Within HSE06, a pair made of a H interstitial and Ti substituting for Hf (H_i–Ti_Hf) in ordered Hf0.5Zr0.5O2 in Pc (polar orthorhombic phase, Hf and Zr in alternate (001) planes, charge 0, spin 1/2, about C1 symmetry, nucleus: Zr with 7 O at 2.04 to 2.26 Å, 3.33 Å from the atom with the most spin) (remark: not checked against measurements) is found to have a quadrupole coupling eQVzz/h of ⁹¹Zr of 16.3 MHz and a field-gradient asymmetry η of 0.89.
Within HSE06-D3(BJ), the band of the antisymmetric Si-N stretch of NH bonded to two Si (one mode per cell) at the reacting site after the step N-H* + SiMe3(NMe2) → N-SiMe3* + HNMe2 on (10-10) surface of β-Si3N4 bearing 4.5 NH2 and 4.5 NH per square nanometer (lateral cell size 1.3 nm²) (remark: not checked against measurements; the product may have lower forms) is found to have an infrared intensity (per cell, field normal to the surface) of 160 km/mol.
cyclo[C(CF3)CHC(CF3)OSiHO]* ring-opening to SiHOC(CF3)(CHC(CF3)(O))* over Ir(111) was studied in harmonic transition-state theory on optB88-vdW//rev-vdW-DF2 (remark: the same calculation in rev-vdW-DF2 missed its lab check on barriers), where its log10 of the forward rate constant in s⁻¹ (200 °C) equals 4.5, its log10 of the forward rate constant in s⁻¹ (300 °C) equals 5.9, its log10 of the forward rate constant in s⁻¹ (400 °C) equals 7.0 and its log10 of the backward rate constant in s⁻¹ (300 °C) equals 10.6.
the splitting of surface-bound C2H6 into 2 surface-bound CH3 fragments on silicon-terminated Mo5Si3(110) was studied in harmonic transition-state theory on rev-vdW-DF2 (remark: this method missed its lab check on barriers), where its log10 of the forward rate constant in s⁻¹ (200 °C) equals -13.6, its log10 of the forward rate constant in s⁻¹ (300 °C) equals -9.0, its log10 of the forward rate constant in s⁻¹ (400 °C) equals -5.7, its log10 of the backward rate constant in s⁻¹ (300 °C, per site at unit coverages) equals -9.6 and its log10 of the reaction probability per collision from the gas (300 °C) equals -20.7.
The ligand transfer F* + SnCl4 → Cl* + SnFCl3, which hands Cl to a top Si atom (originally bonded to 3 O and 1 F) on amorphous SiO2 film surface carrying 4.1 fluorine atoms per nm² (lateral cell area of 1.45 nm²) was studied in r2SCAN+rVV10 (remark: one patch of a glass that a learned potential made; the surface is metastable, as it has a lower form), where its Bader charge of the reacting Si atom at the transition state equals 3.32 e, its Bader charge of the reacting F atom at the transition state equals -0.82 e, its Bader charge of the reacting Sn atom at the transition state equals 2.19 e and its Bader charge of the reacting Cl atom at the transition state equals -0.65 e.
Within HSE06-D3(BJ)//r2SCAN+rVV10, the ligand transfer F* + BCl3 → Cl* + BFCl2, which hands Cl to a top Ga atom (originally bonded to 5 F; already with 2 Cl in place of as many F) on fivefold site of GaF3(01-12) (lateral cell area of 2.01 nm²) (remark: r2SCAN+rVV10 missed its lab check on barriers; a higher saddle may lie on the way; other bonds change too; the saddle covers only part of the step) is found to have a reverse barrier (from the adsorbed products) of 1.50 eV.
the dissociation of adsorbed MoO2Cl2 into adsorbed MoO2Cl and Cl on CO-precovered Mo(321) (7.2 CO per nm²) (simulation cell of 1.11 nm² in the surface plane) was studied in optB88-vdW//rev-vdW-DF2 (remark: the same calculation in rev-vdW-DF2 missed its lab check on clean surfaces' barriers; the barrier may be too high, as the path starts above the reactants' lowest state; the surface itself rearranges; the layer rearranges into a higher form than its reference, and a lower one may exist), where its energy of the transition state relative to the gas-phase reactant equals -3.82 eV.
Within RPBE ΔSCF on r2SCAN+rVV10 geometries, a surface Co atom (bonded to 9 Co, and to C of the adsorbate; level with the adsorbate-free surface's top heavy atom; one of 2 alike) beside the adsorbed product of the step ZnEt2 → ZnEt* + Et* on bare Co(0001) (coverage 1.19 per nm²) (remark: its lab check passed, but had no case like this; the product may have lower forms; about the mean of a spin-split line) is found to have a core-level Co 2p3/2 binding-energy shift (relative to the substrate's own line) of -0.12 eV.